Computed values

| compound | case | method | remark | result |
|---|---|---|---|---|
| Si–H bond cleavage in SiF₃-H by HF₂⁻ in aqueous solution | with 3 extra explicit water molecules and 1 M etchant, via an associative route | PBE0-D3(BJ)/SMD//B3LYP-D4 | this method missed its lab check; the change with temperature is unreliable; rough, as its top isn't a saddle | log10(k_Eyring/s⁻¹) per bond at 80 °C with 1 mol/L etchant 6.9 |
| the aqueous cleavage of the Si-O bond of Si(OH)2F-OSiH3 (a cluster model of SiO2) by water (helped by NH3) | 3 further explicit waters, etchant at 1 mol/L, associative path | LC-ωPBE-D3(BJ)/SMD//B3LYP-D4 | this method missed its lab check; the change with temperature is unreliable | log10(k_Eyring/s⁻¹) per bond at 80 °C with 1 mol/L etchant 4.4 |
| the aqueous oxidation of the Si-Si bond of SiH2(OH)-Si(GeH3)3 (a cluster model of SiGe) by peracetic acid | 3 further explicit waters, etchant at 1 mol/L, multistep oxidation | PBE0-D3(BJ)/SMD//B3LYP-D4 | this method missed its lab check; the change with temperature is unreliable | log10(k_Eyring/s⁻¹) per bond at 80 °C with 1 mol/L etchant 0.6 |
| cleavage of the Si–C bond in SiF₃-CH₂SiH₃ (model cluster for SiC or SiCO) by aqueous F⁻ | with 3 extra explicit water molecules and 1 M etchant, via an associative route | LC-ωPBE-D3(BJ)/SMD//B3LYP-D4 | this method missed its lab check; the change with temperature is unreliable | log10(k_Eyring/s⁻¹) per bond at 80 °C with 1 mol/L etchant -6.3 |
| the aqueous oxidation of the Si-Si bond of Si(OH)3-SiH2BH3⁻ (a cluster model of boron-doped silicon) by peracetic acid | 3 further explicit waters, etchant at 1 mol/L, one-step oxidation | ωB97M-V/C-PCM//B3LYP-D4 | this method missed its lab check; the change with temperature is unreliable | log10(k_Eyring/s⁻¹) per bond at 80 °C with 1 mol/L etchant -3.1 |
| aqueous Si–Cl bond breaking by H2O with HF as promoter in Si(SiH₃)₃–Cl (cluster model for Si following halogen-based etching) | with 3 extra explicit water molecules and 1 M etchant, via an associative route | PBE0-D3(BJ)/SMD//B3LYP-D4 | this method missed its lab check; the change with temperature is unreliable; the vibrations don't confirm a saddle | log10(k_Eyring/s⁻¹) per bond at 80 °C with 1 mol/L etchant 5.3 |
| aqueous cleavage of the Si-B bond of SiH2(OH)-BH3⁻ (a cluster model of boron-doped silicon) by HF | direct reaction in 1 M etchant without forming an adduct, 3 extra explicit solvent waters | DLPNO-CCSD(T)/CBS//B3LYP-D4 plus ωB97M-V/SMD solvation | this method missed its lab check; the change with temperature is unreliable | log10(k_Eyring/s⁻¹) per bond at 80 °C with 1 mol/L etchant -0.5 |
| reaction of HF with YF₂(H₂O)–OY(OH)₂(H₂O) (model compound for Y₂O₃) that cleaves the Y–O linkage in aqueous solution | 3 additional explicit H₂O, etchant at 1 mol L⁻¹, path starting with binding of the new group at the metal center | PBE0-D3(BJ)/SMD//B3LYP-D4 | this method missed its lab check; the change with temperature is unreliable; the metal has fewer neighbors than in many solids, so may react far more easily than its film; the metal may hold too few waters; ωB97M-V's barriers on metals are below measured ones; forms with a further bridge, which can be much lower, were left out | log10(k_Eyring/s⁻¹) per bond at 80 °C with 1 mol/L etchant 7.2 |
| Si–H bond cleavage by H2O in the Si(SiH₃)(SnH₃)(OH)–H cluster model of SiGeSn in aqueous solution | adduct-free direct route in pure H₂O, 3 explicit waters in addition to the reactants | ωB97M-V/C-PCM//B3LYP-D4 | this method missed its lab check; the change with temperature is unreliable | log10 k (Eyring, per bond, k in s⁻¹, 80 °C, pure water) -6.0; log10 k (Eyring, per bond, k in s⁻¹, 160 °C, pure water) -4.1 |
| the aqueous cleavage of the Si-H bond of Si(GeH3)F2-H (a cluster model of SiGe) by F⁻ | 3 further explicit waters, etchant at 1 mol/L, associative path | PBE0-D3(BJ)/SMD//B3LYP-D4 | this method missed its lab check; the change with temperature is unreliable | log10(k_Eyring/s⁻¹) per bond at 80 °C with 1 mol/L etchant 1.3 |
| aqueous cleavage of the Si-H bond of Si(SiH3)(CH3)(OH)-H (a cluster model of silicon with carbon) by HF | with 3 extra explicit water molecules and 1 M etchant, via an associative route | DLPNO-CCSD(T)/CBS//B3LYP-D4 plus ωB97M-V/SMD solvation | this method missed its lab check; the change with temperature is unreliable | log10(k_Eyring/s⁻¹) per bond at 80 °C with 1 mol/L etchant -1.1 |
| the aqueous cleavage of the Si-N bond of Si(NH2)3-NH2 (a cluster model of silicon nitride) by H2PO4⁻ | 3 further explicit waters, etchant at 1 mol/L, associative path | LC-ωPBE-D3(BJ)/SMD//B3LYP-D4 | this method missed its lab check; the change with temperature is unreliable; ωB97M-V's Si-N barriers are far below those from measured etch rates | log10(k_Eyring/s⁻¹) per bond at 80 °C with 1 mol/L etchant 7.5; log10(k_Eyring/s⁻¹) per bond at 160 °C with 1 mol/L etchant 6.7 |